DFT results

r2SCAN+SOC run on Pb2TiNbO6 (space group P4/mmm), Hf substituting for Ti, 1 in 4 finished: density of states N(E) averaged over approximately EF ± 0.4 eV = 0.356 states/eV per atom
r2SCAN+rVV10 run on cubic perovskite SrFeO3 (space group Pm-3m), Zn substituting for Fe, 1 in 8 finished: density of states N(E) averaged over approximately EF ± 0.4 eV = 0.120 states/eV per atom, spin polarisation near the Fermi level = 9.65 %, M_tot per cell = 25.98 Bohr magnetons, maximum local spin moment = 3.251 Bohr magnetons
r2SCAN meta-GGA run on Nb2CuCS2 (space group P3m1), tantalum substitutional on niobium (3-fold site), 1 of 8 replaced finished: density of states N(E) averaged over approximately EF ± 0.4 eV = 0.259 states/eV per atom
r2SCAN meta-GGA run on HfRu2FeC (space group P4/mmm), neutral nitrogen in an interstitial position, 30-atom supercell finished: density of states N(E) averaged over approximately EF ± 0.4 eV = 0.465 states/eV per atom
r2SCAN meta-GGA run on HfZr2Ti5N8 (space group R3m), carbon substitutional on nitrogen (site 3 of 8), doped with 12.5% carbon finished: density of states N(E) averaged over approximately EF ± 0.4 eV = 0.367 states/eV per atom
TASK run on V2Pd5 (space group C2/c) finished: density of states N(E) averaged over approximately EF ± 0.4 eV = 0.852 states/eV per atom, spin polarisation near the Fermi level = 50.82 %, maximum local spin moment = 2.109 Bohr magnetons
r2SCAN+SOC run on K2NbRuO6 (space group Fm-3m) finished: density of states N(E) averaged over approximately EF ± 0.4 eV = 0.480 states/eV per atom
r2SCAN meta-GGA run on YAu2Al3 (space group P6/mmm), Ge substituting for Al, 1 in 18 finished: density of states N(E) averaged over approximately EF ± 0.4 eV = 0.283 states/eV per atom
r2SCAN meta-GGA run on NbRu2Al (space group Fm-3m), magnesium substitutional on niobium, 1 of 8 replaced finished: density of states N(E) averaged over approximately EF ± 0.4 eV = 0.406 states/eV per atom
r2SCAN+rVV10 run on Mo2Ir3Co3 (space group P-6m2) finished: density of states N(E) averaged over approximately EF ± 0.4 eV = 0.600 states/eV per atom, spin polarisation near the Fermi level = -7.97 %, maximum local spin moment = 1.453 Bohr magnetons
GGA-PBEsol run on TiMoSiGe (space group Pmm2), bismuth substitutional on germanium, 1 of 8 replaced finished: density of states N(E) averaged over approximately EF ± 0.4 eV = 0.627 states/eV per atom
GGA-PBEsol run on BaLa2Se3 (space group P-3m1), chlorine substitutional on selenium (next to 3 Ba and 3 La), 1 of 12 replaced finished: density of states N(E) averaged over approximately EF ± 0.4 eV = 0.511 states/eV per atom